Task: estimate the DFT (r2SCAN) result for an extra Sr atom in amorphous InGaZnO4 (charge +2, mean over cells) (remark: a learned potential made the glass).
Answer: Bader charge of strontium (Sr) at the saddle point of the diffusion hop 1.58 e, net spin moment at the transition state of migration 0 Bohr magnetons, d_NN(Sr) at the migration transition state 2.25 angstrom and host strain energy at the saddle point of the hop 4.17 eV

Q: What does DFT (r2SCAN) give for an extra Sr atom in OSG (SiCOH) with a methyl group on every Si (total cell charge +2, mean over cells of the lowest-energy site) (remark: the glass is a bond-switching model)?
A: The Q_B(Sr) is 1.70 e and the spin moment of the whole cell (N↑ − N↓) is 0 Bohr magnetons.

Q: What does DFT (r2SCAN) give for an extra Sr atom in amorphous Al2O3 (charge +2, mean over cells) (remark: a learned potential made the glass)?
A: The Bader charge of Sr at the start of migration is 1.63 e, the total magnetisation at the starting point of the migration path is 0 Bohr magnetons, the Sr nearest-neighbor distance before migration is 2.35 angstrom and the initial-state strain energy of the glass matrix for migration is 2.38 eV.

Q: What does r²SCAN on r²SCAN+rVV10 geometries give for a surface Sr atom (bonded to 8 O; 1.6 Å below the surface's top heavy atom; one of 8 alike) of hydroxylated tetragonal SrTiO3(001), SrO-ended, with 3.3 OH that bridge two Sr and 3.3 lattice OH per nm² (remark: the real surface's full reconstruction is left out; the surface is metastable, as it has a lower form)?
A: The initial-state Bader charge of Sr (no core hole) is 1.63 e and the Bader charge of Sr with the core hole (hole charge included) is 2.25 e.

Task: estimate the r²SCAN+rVV10 result for Sr (single atom) / free-standing 1L h-BN with one V_N (at the site where it settles coming from above).
Answer: Q_B(Sr) 0.88 e, local magnetic moment on the Sr atom from Hirshfeld partitioning 0.80 Bohr magnetons, spin moment of the whole cell (N↑ − N↓) 1 Bohr magnetons, minimum Sr–B distance 2.74 angstrom and minimum Sr–N distance 2.79 angstrom

Q: What does DFT (r2SCAN) give for an interstitial Sr in organosilicate glass (SiCOH) with CH2 making up a quarter of the inter-silicon bridges (net charge +2, mean of the cells) (remark: the glass is a bond-switching model)?
A: The Bader charge of Sr at the start of migration is 1.72 e, the total magnetisation at the starting point of the migration path is 0 Bohr magnetons, the Sr nearest-neighbor distance before migration is 2.53 angstrom and the initial-state strain energy of the glass matrix for migration is 1.26 eV.